crystal, symmetry, system, functional, calculated band gap E_g [eV]
Hf4ZrC5, I4/mmm, "(110) surface, 6.9 Å film", HSE12s, 0.0
BaSr2Sc2O6, I4/mmm, "(101) surface, 8.0 Å film", HSEsol, 4.1
BaIn2Ga, Amm2, "(010) surface, 5.0 Å film", r²SCAN+SOC, 0.0
Be3N2, -, "(10-10) film, about 7 Å thick", hybrid DFT (HSE06), 3.9